clean Si(100) surface with the p(2×2) buckled-dimer reconstruction, one impact of a neutral 25 eV Kr atom, impact along the surface normal, target point offset 0.1 Å from the highest Si, initial lateral distances 0.10 Å to top Si and 1.82 Å to subsurface Si (1.4 Å deep), substrate temperature 0 K, at the time of maximum force on the incident particle / r²SCAN+rVV10 on r²SCAN geometries (remark: not checked against measurements; one trajectory, not a mean) / potential energy relative to the slab at rest and the projectile at infinity 5.80 eV